Simulation summary

When NaLiRhO3 in C2/m is calculated with r2SCAN, the V/N is 10.1 Å³/atom. When CrRh6Ir2 in C2/m is calculated with r2SCAN, the V/N is 13.7 Å³/atom. We ran r2SCAN on Zr4InN in P2/m and found that its V/N is 19.6 Å³/atom. When Sr2Au4Zn5 in Fmmm is calculated with r2SCAN, the V/N is 20.7 Å³/atom. We ran r2SCAN on TiVGeN in P-3m1 and found that its V/N is 12.3 Å³/atom. We ran r2SCAN on La5Os2O12 in C2/m and found that its V/N is 15.2 Å³/atom. When Sn7F16 in C2/c is calculated with r2SCAN+rVV10, the V/N is 16.5 Å³/atom. We ran r2SCAN on Cs2NaAu3(CN)6 in P63/mmc and found that its V/N is 21.5 Å³/atom.